First-principles data

Calculations on the band of the bend of OH bonded to Hf and Si (mixed with the Si-O stretch of OH bonded to Si; bend of OH bonded to Si; the higher in wavenumber of 2 such; 2 modes per cell) at the reacting site before the step Hf-O-H* + ZrCl4 → Hf-O-ZrCl3* + HCl (earlier: HfCl4 binds at O-H and loses Cl as HCl, then H2O replaces the grafted group's Cl with OH, releasing HCl (three times)) on α-cristobalite SiO2(101) with 4.9 single silanols per nm² (1.6 nm² cell) with r2SCAN+rVV10 (remark: such values missed their lab check in r2SCAN+rVV10) yield an intensity-weighted centroid of the harmonic frequencies of 1004 cm^-1.